Computed values

reaction Al(CH3CH(CH2)CH3)2(iPr-amd)* → Al(CH3CH(CH2)CH3)2* + iPr-amd* on Al-terminated NiAl(100), iPr-amd: N,N'-diisopropylacetamidinate; harmonic transition-state theory on RPBE//rev-vdW-DF2; log10 of the backward rate constant in s⁻¹ (300 °C, per site at unit coverages): -7.0; log10 of the reaction probability per collision from the gas (300 °C): -19.0
monoclinic ZrO2 (space group P21/c), Cl on O's site next to Hf on Zr's site, charge +1, on the O site with 3 Zr at 2.05 to 2.16 Å; r2SCAN (remark: such values missed their lab check, which had only other elements); initial-state Zr 3d binding-energy shift from the perfect crystal (one atom 3.0 Å from the defect's centre): 0.40 eV; initial-state Zr 3d binding-energy shift from the perfect crystal (one atom 3.1 Å from the defect's centre): 0.20 eV; initial-state Zr 3d binding-energy shift from the perfect crystal (one atom 3.5 Å from the defect's centre): 0.22 eV; initial-state Zr 3d binding-energy shift from the perfect crystal (one atom 4.4 Å from the defect's centre): 0.26 eV
sublimation 1/2 In2(CH2SiMe3)4(dmae)2(s) → InC12H32NOSi2(g) (CH2SiMe3 has SMILES C[Si](C)(C)[CH2-]), crystalline molecular solid, C2/c symmetry, primitive-cell Z = 2; r²SCAN+rVV10//rev-vdW-DF2 (remark: the same calculation in rev-vdW-DF2 missed its lab check on differences between like compounds); static sublimation energy (no vibrations): 161.0 kJ/mol; sublimation enthalpy at 298 K (estimated as the static energy minus 2RT): 156.1 kJ/mol
SiH3(NMe2) adsorbed on bare Ge(111), with adatoms and rest atoms (2×2), undissociated, 0.60 molecules/nm²; RPBE-D3//r²SCAN+rVV10 (remark: the same calculation in r2SCAN+rVV10 missed its lab check); adsorption energy (negative if bound): -0.41 eV
CH3OH* → CH3O* + H* on Cp-precovered Rh(211) (1.7 Cp/nm²), 1.78 nm² surface supercell; harmonic transition-state theory on rev-vdW-DF2 (remark: this method missed its lab check on clean surfaces' barriers; the search may have missed a lower arrangement of the layer; any barrier to entering the layer is left out); log10 of the reaction probability per collision from the gas (300 °C, if the layer doesn't block it): -0.9
antiparallel bilayer with MgBr2 over ZrSe2 in the intermediate stacking half-way from AbC AcB to AbC BaC, site order bottom to top, uppercase = anion, coherently strained layers; HSE06-D3(BJ) on r²SCAN+rVV10 geometries (remark: not checked against measurements; sensitive to the layer spacing, which this method didn't relax); energy relative to AbC AcB stacking: 22.19 meV per unit cell
cubic nickel disilicide (space group #225), Zn impurity, chemical-potential range limited by precipitation of the pure elements or by vacancies forming spontaneously, without other compounds as competing phases; optB86b-vdW on r²SCAN geometries (remark: not checked against measurements); equilibrium activation energy of diffusion as an interstitial, from its most stable site (Ni-rich): 5.20 eV; equilibrium activation energy of diffusion as an interstitial, from its most stable site (Si-rich): 4.70 eV
wurtzite GaN co-doped with Ca (16.7% of cation sites) and Zr (16.7% of cation sites), (0001) film, biaxial strain ε = +2%, one Ga32Ca8Zr8N48 quasirandom cell, no domain walls; LDA (remark: not checked against measurements); piezoelectric constant e33: 2.16 C/m²; piezoelectric constant e31: -0.45 C/m²; piezoelectric constant e15: -0.20 C/m²; piezoelectric constant e31,f of a clamped film: -1.72 C/m²
the reaction Ir(EtCp)(CO)2* + O* → Ir(cyclo[C(CHCH3)CHCHCHCH])(CO)2* + OH* on Ir(111) precovered with 7.4 O per nm², 1.61 nm² cell; optB88-vdW//rev-vdW-DF2 (remark: the same calculation in rev-vdW-DF2 missed its lab check on clean surfaces' barriers); activation barrier from the separately adsorbed reactants: 1.14 eV
B2H6 at the mono-Cl-terminated Si(111) surface, one Cl per topmost Si, undissociated, 0.87 molecules/nm²; ωB97M-V//r²SCAN+rVV10 (remark: not checked against measurements); adsorption energy (negative if bound): -0.21 eV
the gas-phase reaction Ru(C2H5)Cp(CO)2 + Si(CH3)(OSiH3)3 → Ru(CH3)Cp(CO)2 + Si(OSiH3)3(CH2CH3), second reactant: a molecular model of a methyl; surface modeled: a low-k organosilicate; PBE0-D3(BJ)//ωB97X-D3(BJ) (remark: not checked against measurements); reaction enthalpy at 298 K: 6.1 kJ/mol
Si0.5Ge0.5(100) with each dimer bearing OH at its Si end and H at its Ge end, on alternating sides from dimer to dimer along the row, band of the antisymmetric Mo-O stretch of O bonded to Mo (one mode per cell) at the reacting site after the step O-H* + MoO2Cl2 → O-MoO2Cl* + HCl, 1.2 nm² supercell; PBEsol (remark: one random arrangement of the alloy; the product may have lower forms); mean length of the stretching bonds: 1.703 Å